At the HSE12 level, hexagonal GePd2 (space group P-62m) ([0001]–[11-20] shear strain: +5.4%) shows an electronic density of states near the Fermi level (within about 0.2 eV) of 0.174 states/eV per atom, a strain energy of 12.71 meV/atom and a τ of 5.047 GPa.

According to LDA, IrPt2Zn (space group Cmmm) has an electronic density of states near the Fermi level (within about 0.2 eV) of 0.698 states/eV per atom and an average Fermi velocity of 5.401 10⁵ m/s.

At the vdW-DF level, ordered Mg0.5Cd0.5Y (space group P4mm) shows an electronic density of states near the Fermi level (within about 0.2 eV) of 1.141 states/eV per atom and an average Fermi velocity of 3.323 10⁵ m/s.

At the WC level, Gd3ScO (space group Pm-3m) (remark: not the ground state) shows an electronic density of states near the Fermi level (within about 0.2 eV) of 1.021 states/eV per atom, a spin polarization P close to the Fermi level of -29.61 % and a maximum spin magnetic moment on a single atom of 6.987 μB.

According to r2SCAN+rVV10, WZrS2Se2 (space group P3m1) has an electronic density of states near the Fermi level (within about 0.2 eV) of 0.275 states/eV per atom.

According to rVV10+U, BiTeYb2 (space group R-3m) (remark: doubtful: it relaxed to a cell whose proportions differ from the given one's by over 8%) has an electronic density of states near the Fermi level (within about 0.2 eV) of 0.414 states/eV per atom and an average Fermi velocity of 4.987 10⁵ m/s.

According to optB88-vdW, CoLaY (space group Immm) (uniaxial strain ε = +1.6% along [100]) has an electronic density of states near the Fermi level (within about 0.2 eV) of 0.971 states/eV per atom.

According to r2SCAN, Ca2CoNiIn4 (space group Amm2) (on the lattice of Ca2NiAuIn4) has an electronic density of states near the Fermi level (within about 0.2 eV) of 0.490 states/eV per atom, a spin polarization P close to the Fermi level of -18.20 % and a maximum spin magnetic moment on a single atom of 1.701 μB.

According to LDA, ordered MoSi0.5Ge1.5 (space group Amm2) has an electronic density of states near the Fermi level (within about 0.2 eV) of 0.189 states/eV per atom.

According to PBEsol, Ta4NbTiC3 (space group P3m1) (remark: doubtful: the k-mesh, or the interpolation on it, may be too coarse) has an electronic density of states near the Fermi level (within about 0.2 eV) of 0.464 states/eV per atom.

According to PBEsol, B4InP5 (space group R3m) has an electronic density of states near the Fermi level (within about 0.2 eV) of 0.161 states/eV per atom.

At the LDA level, titanium monosilicide (TiSi) (space group P4/mmm) shows an electronic density of states near the Fermi level (within about 0.2 eV) of 1.043 states/eV per atom.